Computed values

Y2PdAl (P4/mmm) was studied in r2SCAN meta-GGA, where its PDOS(EF) of yttrium 4d orbitals per eV per atom of Y equals 0.58, its PDOS(EF) of palladium 4d orbitals per eV per atom of Pd equals 0.19 and its PDOS(EF) of aluminum 3p orbitals per eV per atom of Al equals 0.36.
orthorhombic TaNb₆Rh (Amm2, orthorhombic) was studied in r2SCAN meta-GGA, where its resistivity × MFP, worst axis equals 8.68 ×10⁻¹⁶ Ω m².